Q: What does PBE give for ordered Al0.5In1.5O3 (R3, no. 146) (-3% biaxial strain parallel to (10-10), zero out-of-plane strain)?
A: The calculated smallest direct gap is 2.014 eV.

Task: estimate the HSE06 result for InScAl4N6 (P3m1, no. 156).
Answer: calculated smallest direct gap 2.799 eV

Task: estimate the HSEsol result for NaH2N (P4_2/ncm, no. 138).
Answer: calculated smallest direct gap 3.872 eV

Task: estimate the HSE03 result for ordered AlP0.75As0.25 (R3m, no. 160).
Answer: calculated smallest direct gap 2.841 eV

Task: estimate the SCAN result for Pb2Sn8Se5Te5 (Cm) (-1.6% biaxial strain in the (001) plane) (remark: doubtful: the gap is so narrow that the bands may be crossed or inverted).
Answer: calculated smallest direct gap 0.117 eV

Task: estimate the PBEsol result for RbPb2I5 (I4/mcm, no. 140) (under 2 GPa).
Answer: calculated smallest direct gap 1.867 eV

Task: estimate the r²SCAN+D4 result for CdZn3S2Se2 (P3m1).
Answer: calculated smallest direct gap 1.217 eV

Q: What does HSE06@PBE give for ordered Si0.5Ge0.5 (Cm, no. 8) (uniaxial strain ∥ [010]: -0.8%)?
A: The calculated smallest direct gap is 1.373 eV.